Simulation summary

Formula & Space group & System & Method & Result \\
\hline
tetragonal W$_2$Pt$_4$Cu & I4/mmm, no. 139 & - & r2SCAN & volume 14.8 Å³ per atom \\
orthorhombic Ba$_2$PdGe$_2$Si & Pmm2, no. 25 & - & r2SCAN+rVV10 & density 5.82 g/cm³; energy above competing phases 43 meV/atom; cohesive energy 4.33 eV/atom; states at Fermi level 0.41 per eV per atom \\
trigonal RbTl$_2$I$_3$ & P$\bar{3}$m1, no. 164 & (10$\bar{1}$1) slab & r2SCAN & ionization potential 5.75 eV \\
YNi4B & P6/mmm & (0001) surface, no spin & r2SCAN & surface energy 2.04 J/m² \\
rhombohedral Ni$_3$Ga$_4$Sb & R3m, no. 160 & - & r2SCAN & net magnetic moment 0.00 μB per atom \\
monoclinic ScHfO$_3$(OH) & P2$_1$/c, no. 14 & - & r2SCAN & net magnetic moment 0.00 μB per atom \\
tetragonal BaFe$_4$B$_4$ & P4$_2$/n, no. 86 & - & PBEsol & bulk modulus 176 GPa \\
monoclinic TiNb$_4$Se$_{10}$ & Pm, no. 6 & - & r2SCAN+rVV10 & calculated least direct gap 0.08 eV \\